First-principles data

Calculations on Pt₄GaSn (#123) with PBEsol yield a lowest optical phonon at the zone centre (negative if imaginary) of 77.39 cm⁻¹, a resistivity from phonons at 300 K (in the basal plane) of 5.163 μΩ cm, a resistivity from phonons at 300 K (along c) of 4.808 μΩ cm, an electron-phonon coupling constant λ of 0.259 and an electrons' mean free path at 300 K of 19.47 nm.
Calculations on Cs₂K₂ZnAs₂ (#166) with SevenNet-0 (machine-learned potential) (remark: without LO-TO splitting) yield a top optical phonon of 302 cm⁻¹.